DFT results

PbHfO3 (lead hafnate) (P4mm) by PBE => hole effective mass mh* harmonically averaged over directions 0.562 m0
AlScGa2As4 (Pm), periodic 1/1 multilayer by PBE (remark: doubtful) => hole effective mass mh* harmonically averaged over directions 0.123 m0
In2Al2SSe3 (P3m1) by rVV10 => hole effective mass mh* harmonically averaged over directions 0.301 m0
CdMg3Se2S2 (Cm), 1 + 1 superlattice by PBEsol => hole effective mass mh* harmonically averaged over directions 0.544 m0